Calculations on PdMo(NH$_{3}$)$_{4}$O$_{4}$ (I4$_{1}$/amd, No. 141) with r2SCAN+rVV10 yield a mean electron mass of 1.30 electron masses.
With r2SCAN+rVV10, we obtain for C$_{18}$H$_{15}$FN$_{2}$O$_{2}$ (P$\bar{1}$, No. 2) a mean electron mass of 8.60 electron masses.
With r2SCAN+rVV10, we obtain for SbSeI (antimony selenoiodide) (P2$_{1}$/m, No. 11) a mean electron mass of 0.27 electron masses.
With r2SCAN+rVV10, we obtain for TbErSe$_{2}$Br$_{2}$ (Pmm2, No. 25) a mean electron mass of 1.00 electron masses.